DFT results

Task: estimate the LAK with a full core hole on r2SCAN geometries result for an O atom (neighbours Ga at 1.96 Å (which has 5 O), Zn at 2.09 Å (6 O), In at 2.19 Å (6 O), In at 2.23 Å (6 O)) in a-InGaZnO<sub>4</sub> (cooling rate 270 K/ps) (defect-free, quenched sample 7, 1 eV broadening, energy scale calibrated to ZnO's measured peak) (remark: not checked against measurements; a learned potential made the glass).
Answer: maximum cross-section σ<sub>max</sub> of the 1st of 4 O K-edge absorption peaks 0.94 Mb, σ<sub>peak</sub> (O K-edge, 2nd of 4 peaks) 0.96 Mb, O K-edge NEXAFS cross section at the 3rd of 4 maxima 0.67 Mb and O K-edge XAS peak cross-section (peak 4 of 4) 0.31 Mb

Task: estimate the PBEsol ΔSCF on r2SCAN+rVV10 geometries result for a surface Ti atom (bonded to 2 H and 9 Ti, and to 2 C of the adsorbate; 0.5 Å above the adsorbate-free surface's top heavy atom) beside reacted SiMe3(NHSiMe3) (split into C6H12NSi2 (on Ti) and 7 × H (on Ti)) on Ti(0001) (clean surface) (coverage 0.84 per nm²) (remark: its lab check passed, but had no case like this; other products may be lower).
Answer: Ti 2p3/2 binding energy (referenced to the Fermi level, calibrated to one measured line) 454.02 eV and binding energy offset of the titanium 2p3/2 photoemission peak from the substrate's own peak 0.28 eV